m-hafnium dioxide, complex of scandium incorporated on the hafnium sublattice and titanium incorporated on the hafnium sublattice, charge 0, spin 1/2, about C1 symmetry, nucleus: Hf with 7 O at 2.05 to 2.23 Å, 2.23 Å from the atom with the most spin | HSE06 (remark: a lower, rearranged state exists; the isotropic part lacks core polarization) | principal ¹⁷⁷Hf hyperfine value (smallest in size) -15.1 MHz | principal ¹⁷⁷Hf hyperfine value (middle in size) -15.9 MHz | principal ¹⁷⁷Hf hyperfine value (largest in size) -17.4 MHz